Computed values

Hf3ZrC4 (Pm-3m) by r²SCAN => volume 12.6 Å³ per atom
Ag$_{2}$HgSnTeSe$_{3}$ (Cm, #8) by HSE => calculated minimum direct energy gap 0.19 eV
barium zinc oxide (BaZnO$_{2}$) (P3$_{1}$21, #152), (10$\bar{1}$0) face by r²SCAN => surface energy 0.98 J m-2
SnP$_{2}$Se$_{6}$ (R3, #146) by AFQMC on the volume (with the RPA's size correction) => V$_{AFQMC}$ 25.99 Å³ per atom, AFQMC volume correction 1.0 %
CaAgVO$_{4}$ (Pnma, #62) by r²SCAN => K$_{0}$ 60 GPa
Mn$_{3}$Fe$_{13}$ (Amm2, #38), (001) face by r²SCAN => surface energy 2.15 J m-2
HoMgSn (I4/mmm) by r²SCAN => volume 25.1 Å³ per atom
Ag$_{2}$InGaSe$_{4}$ (I$\bar{4}$, #82) by r2SCAN+rVV10, harmonic => r2SCAN rms vibrational amplitude of Ag per Cartesian direction at 298 K 0.202 Å
Ba$_{2}$CaUO$_{6}$ (P2$_{1}$/c, #14) by r²SCAN => heat of formation -3.39 eV/atom; vs experiment: Ba2CaUO6 (perovskite type): formation enthalpy = -3295.8 kJ/mol (298.15 K, solution calorimetry)
V$_{3}$Si$_{2}$O$_{8}$ (Cmce, #64) by r2SCAN+U+rVV10 => heat of formation -2.73 eV/atom
Er3Cu2Ga3 (Cmcm) by r²SCAN => heat of formation -0.61 eV/atom
Pb7GeO16 (Immm) by HSEsol => heat of formation -0.92 eV/atom
hafnium diarsenide (HfAs$_{2}$) (Pnma, #62), (210) face by r2SCAN+rVV10 => electron work function 4.64 eV
BaRuB (P4/nmm) by vdW-DF3-opt2 => heat of formation -0.21 eV/atom
Ho$_{6}$Tl$_{2}$C (Fm$\bar{3}$m, #225) by Meep, on r2SCAN => 193 nm extinction ratio as a wire-grid polarizer 6.8 dB, pass-axis transmittance of the wire grid at 193 nm 23 %
BaSiN$_{2}$ (Cmce, #64) by r²SCAN => lattice thermal conductivity along the most conductive direction at 300 K (BTE, r2SCAN) 10.10 W/m-K
SrCu$_{2}$O$_{2}$ (I4$_{1}$/amd, #141) by r2SCAN, of the electrons alone, at long wavelengths => birefringence δ 0.071, refraction index 2.358
LuCu3S3 (R-3) by r²SCAN (remark: without LO-TO splitting) => ω$_{max}$(Γ) 332 cm^-1
MnCo$_{5}$Ga$_{4}$ (P4/mmm, #123), (103) face by r²SCAN => surface energy 1.90 J m-2
Mg2Zn3SeS4 (I-4m2) by r²SCAN => lattice thermal conductivity along the most conductive direction at 300 K (BTE, r2SCAN) 15.58 W/m-K
In$_{6}$WO$_{12}$ (R$\bar{3}$, #148) by r2SCANh (remark: without LO-TO splitting) => ω$_{max}$(Γ) 838 cm^-1
half-Heusler ScAuSn (F-43m) by TASK => calculated E$_{gap}$ 0.34 eV
Ag$_{2}$InGaTe$_{4}$ (I$\bar{4}$, #82) by HSE => electron Fermi-surface complexity factor calculated with the HSE06 hybrid functional 0.9, minimum eigenvalue of the electron effective mass tensor at the HSE06 level 0.09 m0, largest principal electron effective mass (HSE06) 0.09 m0, smallest HSE06 direct gap between the first and second conduction bands near the band edge 1.54 eV, assured HSE06 conduction-band complexity factor 0.9, assured HSE06 electron DOS effective mass 0.09 m0
Sr2AuGe3 (C2/m) by r²SCAN => density 6.53 g/cm³, crystal binding energy relative to isolated atoms 3.83 eV/atom, total DOS at the Fermi energy 0.139 per eV per atom
MoRh$_{2}$ (Pnma, #62) by r²SCAN => volume 14.2 Å³ per atom
Ac$_{2}$Hg$_{5}$ (Cmcm, #63) by r²SCAN => ⟨ε$_{2}$^inter⟩ (λ = 800–2500 nm) 49.5, average C$_{abs}$/V of a small sphere in water (λ = 700–1350 nm) 4.5 μm² per μm³, average C$_{abs}$/V of a small sphere in water (λ = 400–700 nm) 18.4 μm² per μm³
Mg$_{4}$In$_{3}$ (Immm, #71), (017) face by r²SCAN => electron work function 3.81 eV
RaSr$_{3}$Ti$_{4}$O$_{12}$ (I4mm, #107) by r2SCANh => calculated E$_{gap}$ 3.12 eV
MgAl$_{2}$Se$_{4}$ (R$\bar{3}$m, #166) by r2SCAN+rVV10 => net magnetization 0.00 μB per atom
K$_{2}$CdSnO$_{4}$ (C2, #5) by r2SCAN+rVV10 => net magnetization 0.00 μB per atom
distorted 1T-niobium(IV) telluride, gap: HSE06 by r2SCAN, with independent particles => layer thickness d (OD = 3, λ = 193 nm) 59 nm, n$_{film}$(193 nm) 1.52, film k at 193 nm 1.83
CaV$_{4}$Se$_{8}$ (F$\bar{4}$3m, #216) by r²SCAN => net magnetization 0.46 μB per atom